{"compound": "clean AlN(10-10) slab", "system": "F atom (bonded to C; one of 4 alike) of intact adsorbed hexafluoroacetylacetone (enol), adsorbed at an areal density of 1.08/nm²", "method": "r²SCAN+rVV10", "remark": "at best metastable, as a reacted form is lower", "F-C bond distance [Å]": 1.31, "height h above the top non-H atom of the adsorbate-free slab [Å]": 3.7}
{"compound": "OH-terminated m-ZrO2(-111) (4.5 bridging OH nm⁻²)", "system": "F atom (bonded to C; one of 3 alike) of intact adsorbed CF3COOH, adsorbed at an areal density of 0.75/nm²", "method": "r²SCAN+rVV10", "remark": "at best metastable, as a reacted form is lower; a bond of the surface opens", "F-C bond distance [Å]": 1.35, "height h above the top non-H atom of the adsorbate-free slab [Å]": 1.7}
{"compound": "clean TiN(100) slab", "system": "F atom (bonded to C, and to Ti of the surface; one of 2 alike) of intact adsorbed CF2, adsorbed at an areal density of 0.86/nm²", "method": "r²SCAN+rVV10", "F-C bond distance [Å]": 1.45, "length of the F-Ti bond to the substrate [Å]": 2.41, "height h above the top non-H atom of the adsorbate-free slab [Å]": 2.0}